Computed values

Within r²SCAN ΔSCF on r²SCAN+rVV10 geometries, a surface Ru atom (bonded to 9 Ru, and to Si of the adsorbate; level with the adsorbate-free surface's top heavy atom) beside the adsorbed product of the step SiH3(NiPr2) → SiH3* + NiPr2* on pristine Ru(0001) (surface coverage 0.99 nm⁻²) (remark: its lab check passed, but had no case like this; the product may have lower forms) is found to have a Ru 3d5/2 core-level binding energy (CLBE, Fermi-level reference, aligned to one measured peak) of 279.61 eV, a ΔBE(Ru 3d5/2) vs. the substrate peak of -0.39 eV, an initial-state contribution to the substrate-referenced ruthenium 3d5/2 binding-energy shift of -0.39 eV and a final-state component of the Ru 3d5/2 CLS (referenced to the substrate line) of 0.00 eV.
Within one-shot HSE06 on r²SCAN+rVV10 orbitals and geometries, the 6-cation-layer brookite TiO2(001) slab in vacuum (orientation given for a 9.2 × 5.4 × 5.1 Å bulk cell, each surface carrying 3 adsorbed H2O per 50 Å²) (remark: not checked against measurements; sensitive to the arrangement of H) is found to have a ΔIP vs. bare film (bulk VBM reference, mean of both surfaces) of -0.56 eV.
GaEt3 adsorbed on hydroxylated monoclinic ZrO2(-111), with 4.5 bridging OH per nm² (adsorbed without dissociation, 0.75/nm²) was studied in r²SCAN+rVV10 (remark: a bond of the surface opens), where its min. d(Ga–O), adsorbate Ga to surface O equals 2.02 angstrom and its largest change in gallium-carbon bond length on adsorption equals 0.057 angstrom.
self-trapped holes (a peroxide at charge +2) in amorphous In-Ga-Zn oxide (In:Ga:Zn = 2:1:1) (on atoms within a few Å of an O site at the top of the valence band, originally bonded to Ga at 1.88 Å, Zn at 1.88 Å, Zn at 1.91 Å, Fermi level at the conduction band minimum, against the perfect film) was studied in DFT-HSE06 (remark: a learned potential made the glass; not checked against measurements, and a related check on crystals missed; one site in one model), where its charged-state formation energy (q = +2) equals 3.16 eV.